Calculated properties

At the optB88-vdW//r²SCAN+rVV10 level, the reaction HfI4 → HfI3* + I* at a full inhibitor layer of trimethoxy(propyl)silane (bound by Si(nPr)(OMe)3 → SiC5H13O2* + CH2O* + ½ H2; 2.0 per nm²), less one molecule per cell, on bare W(110) (1.48 nm² cell) (remark: not checked against measurements; its electronic state is in doubt; the reference layer relaxed to a lower form) shows a transition-state level, with the zero of energy at the separated reactants of -3.71 eV, an activation energy Ea referenced to the adsorbed state of 0.25 eV, an increase in TS energy caused by the inhibitor, relative to the uninhibited surface, each at its best site of 0.76 eV and a reaction energy with the products still adsorbed, referenced to the separated reactants of -3.69 eV.
According to optB88-vdW//r²SCAN+rVV10, the reaction O-[C5H13O2Si]* + RuCp2 → O-Ru(C5H5)* + [C5H13O2Si]C5H5 (RuCp2 = bis(cyclopentadienyl)ruthenium) at a full inhibitor layer of trimethoxy(propyl)silane (bound by Si(nPr)(OMe)3 + H* → SiC5H13O2* + CH4O; 2.8 per nm²), less one molecule per cell, on amorphous SiO2 with 4.1 OH per nm² (1.45 nm² cell) (remark: not checked against measurements; a higher saddle may lie on the way; from a constrained structure, not a true saddle; one patch of a glass that a learned potential made; the slab has a lower form) has a transition-state level, with the zero of energy at the separated reactants of 2.81 eV and an activation energy Ea referenced to the adsorbed state of 3.78 eV.
According to optB88-vdW//r²SCAN+rVV10, the reaction Ru(EtCp)(dmpd) → Ru(dmpd)* + EtCp* (Ru(EtCp)(dmpd) = (2,4-dimethylpentadienyl)(ethylcyclopentadienyl)ruthenium) at a full inhibitor layer of 3-hexyne (bound by hexyne → C6H9* + ½ H2; 2.8 per nm²) on bare TiN(100) (1.78 nm² cell) (remark: not checked against measurements; a surface atom is drawn up, over an unknown barrier; from a constrained structure, not a true saddle) has a transition-state level, with the zero of energy at the separated reactants of 4.19 eV, an activation energy Ea referenced to the adsorbed state of 5.23 eV and an increase in TS energy caused by the inhibitor, relative to the uninhibited surface, each at its best site of 4.00 eV.
According to rev-vdW-DF2//r²SCAN+rVV10, the reaction Ru(tmm)(CO)3 → C7H5O3Ru* + H* (by C-H scission; Ru(tmm)(CO)3 = tricarbonyl(trimethylenemethane)ruthenium) at a full inhibitor layer of thiophene (bound by thiophene → C4H4S*; 2.5 per nm²) on clean ruthenium (0001) surface (1.57 nm² cell) (remark: not checked against measurements) has a transition-state level, with the zero of energy at the separated reactants of 0.50 eV, an activation energy Ea referenced to the adsorbed state of 1.20 eV, an increase in TS energy caused by the inhibitor, relative to the uninhibited surface, each at its best site of 3.53 eV and a reaction energy with the products still adsorbed, referenced to the separated reactants of 0.10 eV.
At the PBE0-D3(BJ) on r²SCAN+rVV10 geometries level, the reaction B-O + HF → B-F + H-O of one molecule with one B-O bond in B/P co-doped amorphous silica (3 B and 2 P per 14 Si, Si28B6P4O75 supercell) (at one 1.35 Å bond picked as typical, with the attacked B bonded to 3 O, and the leaving O to 1 B and 1 Si at an angle of 142° to the bond) (remark: barely checked against measurements; the glass is a bond-switching model; probably about 0.2 eV too low, to judge by coupled cluster on molecules; the highest of 2 saddles) shows a ΔE‡ (relative to the separated gas molecule and glass) of 0.91 eV and an Ea (from the molecule's lowest state next to the bond) of 1.27 eV.
At the r²SCAN+rVV10 level, the reaction Si-H + H2 → Si-H + H2 of one molecule with one Si-H bond in a-SiCN:H with 39 at.% H (modeled as Si36N22C28H54) (at one 1.5 Å bond picked as typical, with the attacked Si bonded to 1 H, 1 N and 2 C, and the leaving H to 1 Si) (remark: barely checked against measurements; the glass is a bond-switching model; other bonds change too; probably about 0.2 eV too low, to judge by coupled cluster on molecules) shows a ΔE‡ (relative to the separated gas molecule and glass) of 2.54 eV and an Ea (from the molecule's lowest state next to the bond) of 2.63 eV.
According to HSE06-D3(BJ)//r²SCAN+rVV10, the reaction O-H* + TiCl4 → O-TiCl3* + HCl at a full inhibitor layer of aniline (bound by aniline + OH* → C6H6N* + H2O; 2.7 per nm²), less one molecule per cell, on a-TiO2 with an OH site density of 4.1 sites/nm² (1.46 nm² cell) (remark: not checked against measurements; one patch of a glass that a learned potential made) has a transition-state level, with the zero of energy at the separated reactants of -1.17 eV, an activation energy Ea referenced to the adsorbed state of 1.14 eV, an increase in TS energy caused by the inhibitor, relative to the uninhibited surface, each at its best site of 0.13 eV, a reaction energy with the products still adsorbed, referenced to the separated reactants of -1.44 eV and an overall reaction energy, separated reactants to separated products of -1.05 eV.
At the PBE0-D3(BJ) on r²SCAN+rVV10 geometries level, the reaction Si-C + HF → Si-F + H-C of one molecule with one Si-C bond in amorphous SiOCN with 11% H (modelled as Si40O40N18C10H14) (at one 1.98 Å bond picked for a low transition state, with the attacked Si bonded to 2 O, 1 N and 1 C, and the leaving C to 2 H and 2 Si at angles of 97°, 109° and 140° to the bond) (remark: barely checked against measurements; the glass is a bond-switching model; probably about 0.2 eV too low, to judge by coupled cluster on molecules) shows a ΔE‡ (relative to the separated gas molecule and glass) of 0.63 eV and an Ea (from the molecule's lowest state next to the bond) of 1.15 eV.
According to ωB97M-V//r²SCAN+rVV10, the reaction O-H* + Hf(MeCp)2Me(OMe) → O-Hf(MeCp)2(OMe)* + CH4 (Hf(MeCp)2Me(OMe) = methoxo(methyl)bis(methylcyclopentadienyl)hafnium) at a full inhibitor layer of bis(dimethylamino)dimethylsilane (bound by SiMe2(NMe2)2 + H* → SiC4H12N* + C2H7N; 1.7 per nm²) on amorphous HfO2 with 6.7 OH per nm² (1.19 nm² cell) (remark: not checked against measurements; a surface atom is drawn up, over an unknown barrier; an unconfirmed saddle; one patch of a glass that a learned potential made) has a transition-state level, with the zero of energy at the separated reactants of 1.40 eV, an activation energy Ea referenced to the adsorbed state of 2.25 eV and an increase in TS energy caused by the inhibitor, relative to the uninhibited surface, each at its best site of 1.89 eV.
At the HSE06-D3(BJ)//r²SCAN+rVV10 level, the reaction [C6H4N3]* + Mo(CO)6 → [C6H4N3]Mo(CO)5* + CO at a full inhibitor layer of benzotriazole (bound by benzotriazole + NH2* → C6H4N3* + NH3; 3.4 per nm²) on a-Si3N4 with an areal density of 4.3 per nm² for NH2 and 4.3 per nm² for NH (1.16 nm² cell) (remark: not checked against measurements; its edge-sharing tetrahedra may be unusually reactive; one patch of a glass that a learned potential made; other bonds change too; the slab has a lower form) shows a transition-state level, with the zero of energy at the separated reactants of 1.11 eV, an activation energy Ea referenced to the adsorbed state of 1.80 eV, a reaction energy with the products still adsorbed, referenced to the separated reactants of 0.60 eV and an overall reaction energy, separated reactants to separated products of 0.61 eV.
At the optB88-vdW//r²SCAN+rVV10 level, the reaction Mo-[C5H13O2Si]* + MoO2Cl2 → Mo-MoOCl2(O[C5H13O2Si])* at a full inhibitor layer of trimethoxy(propyl)silane (bound by Si(nPr)(OMe)3 → SiC5H13O2* + CH2O* + ½ H2; 2.0 per nm²) on clean molybdenum (110) surface (1.54 nm² cell) (remark: not checked against measurements; the top may be a constrained point on the way into the layer) shows a transition-state level, with the zero of energy at the separated reactants of -0.74 eV.
At the rev-vdW-DF2//r²SCAN+rVV10 level, the reaction [C6H13S]* + Ru(tmm)(CO)3 → [C6H13S]Ru(tmm)(CO)2* + CO (Ru(tmm)(CO)3 = tricarbonyl(trimethylenemethane)ruthenium) at a full inhibitor layer of hexanethiol (bound by HexSH → C6H13S* + ½ H2; 6.1 per nm²), less one molecule per cell, on clean copper (111) surface (1.48 nm² cell) (remark: not checked against measurements; a structure isn't fully relaxed; from a constrained structure, not a true saddle) shows a transition-state level, with the zero of energy at the separated reactants of 3.14 eV and an activation energy Ea referenced to the adsorbed state of 3.63 eV.
According to r²SCAN+rVV10, the reaction Mo(CO)6 → Mo(CO)5* + CO at a full inhibitor layer of aniline (bound by aniline + OH* → C6H6N* + H2O; 4.5 per nm²) on amorphous Al2O3 with 7.2 OH per nm² (1.11 nm² cell) (remark: not checked against measurements; from a constrained structure, not a true saddle; one patch of a glass that a learned potential made; the slab has a lower form) has a transition-state level, with the zero of energy at the separated reactants of 7.19 eV and an activation energy Ea referenced to the adsorbed state of 7.54 eV.
At the rev-vdW-DF2 on r²SCAN+rVV10 geometries level, the reaction Al-O + HF → Al-F + H-O of one molecule with one Al-O bond in non-crystalline Al2SiO5 (mean over 2 typical bonds) (remark: barely checked against measurements; a learned potential made the glass; probably about 0.2 eV too low, to judge by coupled cluster on molecules; the search is unsure in glasses with a metal; many such bonds gave no path; the molecule may have easier ways to react; a higher saddle may lie on the way; at some sites a higher saddle may lie on the way) shows a ΔE‡ (relative to the separated gas molecule and glass) of 1.06 eV.
According to rev-vdW-DF2//r²SCAN+rVV10, the reaction Ru(dmbd)(CO)3 → Ru(dmbd)(CO)2* + CO* (Ru(dmbd)(CO)3 = tricarbonyl(2,3-dimethylbutadiene)ruthenium) on clean platinum (111) surface (1.07 nm² cell) (remark: r2SCAN+rVV10 missed its lab check on barriers; its electronic state is in doubt) has a transition-state level, with the zero of energy at the separated reactants of -2.27 eV.
According to r²SCAN+rVV10, the reaction O-H* + MoO2Cl2 → O-MoO2Cl* + HCl at a full inhibitor layer of butylphosphonic acid (bound by BuPO3H2 + OH* → PC4H10O3* + H2O; 4.5 per nm²), less one molecule per cell, on hydroxylated monoclinic ZrO2(-111) facet bearing 4.5 bridging OH groups per square nanometer (1.33 nm² cell) (remark: not checked against measurements; from a constrained structure, not a true saddle; the reference layer relaxed to a lower form) has a transition-state level, with the zero of energy at the separated reactants of 0.17 eV, an activation energy Ea referenced to the adsorbed state of 1.19 eV and an increase in TS energy caused by the inhibitor, relative to the uninhibited surface, each at its best site of 2.34 eV.
According to r²SCAN on r²SCAN+rVV10 geometries, the reaction Si-N + H2 → Si-H + H-N of one molecule with one Si-N bond in H-containing amorphous SiBCN (8 at.% H, simulated as Si28B24N54C8H10) (at one 1.75 Å bond picked as typical, with the attacked Si bonded to 4 N, and the leaving N to 1 B and 2 Si at angles of 109° and 129° to the bond) (remark: barely checked against measurements; the glass is a bond-switching model; this glass's gap and easiest reactions may be those of defects; probably about 0.2 eV too low, to judge by coupled cluster on molecules; the attacked bond doesn't fully break) has a ΔE‡ (relative to the separated gas molecule and glass) of 3.09 eV and an Ea (from the molecule's lowest state next to the bond) of 2.64 eV.
According to optB88-vdW//r²SCAN+rVV10, the reaction Ru(tmm)(CO)3 → Ru(tmm)(CO)2* + CO (Ru(tmm)(CO)3 = tricarbonyl(trimethylenemethane)ruthenium) at a full inhibitor layer of bis(dimethylamino)dimethylsilane (bound by SiMe2(NMe2)2 + H* → SiC4H12N* + C2H7N; 3.1 per nm²) on a-Ta2O5 with an OH site density of 4.7 sites/nm² (1.27 nm² cell) (remark: not checked against measurements; from a constrained structure, not a true saddle; one patch of a glass that a learned potential made; the slab has a lower form) has a transition-state level, with the zero of energy at the separated reactants of 3.80 eV, an activation energy Ea referenced to the adsorbed state of 4.38 eV and an increase in TS energy caused by the inhibitor, relative to the uninhibited surface, each at its best site of 3.26 eV.
According to PBE0-D3(BJ) on r²SCAN+rVV10 geometries, the reaction Na-O + H2O → Na-OH + H-O of one molecule with one Na-O bond in non-crystalline Na2Si2O5 (at one 2.33 Å bond picked as typical, with the attacked Na bonded to 5 O, and the leaving O to 1 Si and 3 Na at angles of 94°, 101° and 113° to the bond) (remark: barely checked against measurements; a learned potential made the glass; other bonds change too; probably about 0.2 eV too low, to judge by coupled cluster on molecules; the search is unsure in glasses with a metal; the attacked bond doesn't fully break) has a ΔE‡ (relative to the separated gas molecule and glass) of 0.65 eV and an Ea (from the molecule's lowest state next to the bond) of 1.46 eV.
According to r²SCAN+rVV10, the reaction Si-O + HF → Si-F + H-O of one molecule with one Si-O bond in SiO2 glass with six Si atoms per OH group (represented by Si36O75H6) (at one 1.61 Å bond picked for a low transition state, with the attacked Si bonded to 4 O, and the leaving O to 2 Si at an angle of 130° to the bond) (remark: barely checked against measurements; the glass is a bond-switching model; probably about 0.2 eV too low, to judge by coupled cluster on molecules; the attacked bond doesn't fully break) has a ΔE‡ (relative to the separated gas molecule and glass) of 0.44 eV and an Ea (from the molecule's lowest state next to the bond) of 0.97 eV.
At the PBE0-D3(BJ) on r²SCAN+rVV10 geometries level, the reaction Si-CH3 + CH3OH → Si-OCH3 + CH4 of one molecule with one Si-CH3 bond in low-k organosilicate glass (SiCOH) with a 2:3 CH3:Si ratio (Si27C18O45H54 supercell) (mean over 3 typical bonds) (remark: barely checked against measurements; the glass is a bond-switching model; probably about 0.2 eV too low, to judge by coupled cluster on molecules) shows a ΔE‡ (relative to the separated gas molecule and glass) of 1.89 eV and an Ea (from the molecule's lowest state next to the bond) of 2.15 eV.
According to HSE06-D3(BJ)//r²SCAN+rVV10, the ligand transfer O* + SOCl2 → O-SOCl* + Cl*, which hands Cl to a top Cu atom (originally bonded to 1 O) on bare Cu2O(111) (1.24 nm² cell) (remark: not checked against measurements; a higher saddle may lie on the way; a lower path may exist; the path was followed in a higher electronic state; the saddle covers only a later part of the step; the saddle may be that of another motion) has a relative energy of the transition state, with the separated reactants as zero of -1.74 eV.